Computed values

rhombohedral CsTe$_2$O$_6$ (R-3m) by DFT (r2SCAN) => formation energy -1.3 eV atom⁻¹
monoclinic SnFeNaO$_4$ (P2/m), temperature: 300 by Boltzmann equation in PET-OMat, on a structure that the potential relaxed and DFT didn't => orientationally averaged κ$_{ph}$ at room temperature from the BTE with MLIP force constants 4.17 W/(m·K), phonon thermal conductivity in the direction of highest conductivity at room temperature from Boltzmann transport calculations with an ML potential 6.48 W/(m·K), lowest directional lattice thermal conductivity at room temperature from the Boltzmann transport equation with a machine-learning interatomic potential 1.32 W/(m·K), max-to-min anisotropy ratio of the phonon thermal conductivity at room temperature from BTE calculations with a machine-learned force field 4.92, average isotopically pure lattice thermal conductivity at room temperature (BTE, machine-learning potential) 4.19 W/(m·K), mean relative phonon linewidth at room temperature (BTE, machine-learning potential) 5.80 %